Computed values

| Compound | Case | Functional | Remark | Result |
|---|---|---|---|---|
| bare Cu(111) surface | reaction MoCl5 → MoCl4* + Cl*, 0.88 nm² periodic slab model | r2SCAN+rVV10 | - | d<sub>TS</sub>(Mo–Cl) of the bond cleaved in the reaction 3.39 angstrom; lower bound for the imaginary normal-mode frequency of the first-order saddle point 41 cm⁻¹; zero-point energy correction to the transition-state energy relative to the separated reactants -0.01 eV |
| bare Ru(0001) surface | reaction MoCl3* → MoCl2* + Cl* (further dissociation; following MoCl5 → MoCl4* + Cl* and then MoCl4* → MoCl3* + Cl*; the grafted Mo is bonded to four Ru of the surface), 1.01 nm² simulation cell | r2SCAN+rVV10 | other bonds change too | d(Mo–Cl) at the TS (bond cleaved) 2.89 angstrom; lower bound on the size of the imaginary frequency along the reaction coordinate at the TS 90 cm⁻¹ |
| (0001)-oriented β-Si<sub>3</sub>N<sub>4</sub> surface functionalized with chlorine at 6.0 atoms/nm² and NH at 6.0 groups/nm² | reaction Mo(CO)6 → Mo(CO)5* + CO, 1.50 nm² periodic slab model | r2SCAN+rVV10 | - | Mo–Cl separation at the saddle point for the bond that forms 3.29 angstrom; d<sub>TS</sub>(Mo–C) of the bond cleaved in the reaction 3.13 angstrom; lower bound for the imaginary normal-mode frequency of the first-order saddle point 86 cm⁻¹; zero-point energy correction to the transition-state energy relative to the separated reactants -0.03 eV |
| Mo(110) with 5.4×10¹⁴ Cl/cm² on its terrace | etch step *MoOCl + *Cl → MoOCl2(g) (the Mo is an adatom, and takes Cl from the terrace), in-plane supercell area: 1.12 nm2 | r2SCAN+rVV10 | - | molybdenum-chlorine distance in the transition-state geometry, for the bond that forms 2.87 angstrom; Mo–Cl separation at the saddle point (shortest of 3 bonds broken in the reaction) 2.51 angstrom; Mo–Cl separation at the saddle point (longest of 3 bonds broken in the reaction) 3.90 angstrom; lower bound on the barrier's imaginary frequency along the reaction coordinate at the transition state 117 cm⁻¹ |